* H₄MgSr (Cmc2₁, orthorhombic): r2SCAN meta-GGA V/N 12.4 Å3/atom
* Cs₂I₃K (P3̄m1, trigonal): PET-OMat-S (machine-learned potential) lowest zone-center optical phonon frequency (negative if imaginary) 30.48 1/cm
* Ag₂AlCu₃ (P2/m, monoclinic): GGA-PBEsol V/N 13.7 Å3/atom
* BiCa₂O₆Sc (P2₁/c, monoclinic), Sn-on-Bi substitution (Sn_Bi), 1 in 4: PET-OMat-S (machine-learned potential) ΔE_sub -1.14 eV
* HgMg₂S₃ (Fdd2, orthorhombic), (010) surface, 18.2 Å film: LAK (remark: doubtful: it includes the strain energy of another functional's geometry) surface energy per unit area 0.51 J m-2
* In₃PtSn₂Y₃ (P6̄2m, hexagonal), (101̄0) surface, 6.5 Å film: HSE06 hybrid DFT (remark: doubtful) electron work function 3.70 eV
* CrGe (chromium monogermanide) (P6/mmm, hexagonal), (101̄0) surface, 5.7 Å film: PET-OMat-S (machine-learned potential) surface energy per unit area 1.66 J m-2
* Ge₅Se₅SnTe (P3m1, trigonal), In-on-Sn substitution (In_Sn), 1 in 4: r2SCAN meta-GGA lattice parameter a 3.989 Å, lattice constant c 21.83 Å, mean dopant-site bond length (CN = 6) 3.095 Å, change in cell volume per atom -0.539 %
* GeS₂Se₂Sn (P3m1, trigonal), neutral Se-on-Ge antisite defect (Se_Ge), 24-atom cell: HSE06+D3(BJ) theoretical width of the largest electronic gap close to E_F 0.961 eV, theoretical HOMO-LUMO gap 0.961 eV
* 2H-tungsten diselenide, Lu-on-W substitution (Lu_W), 1 in 8: r2SCAN+rVV10 (remark: doubtful: the moment doesn't fit the electron count, so bands are partly filled on this k-mesh) M_tot per cell 2.135 μ_B, highest spin moment of any atom 0.402 μ_B
* MgZn3Se3Te (R3m): r2SCAN meta-GGA V/N 25.1 Å3/atom
* Ag₃NO₃Se (R3c, rhombohedral), As-on-N substitution (As_N), 1 in 4: HSE06 hybrid DFT (remark: doubtful: it includes the strain energy of another functional's geometry) ΔE_sub -1.24 eV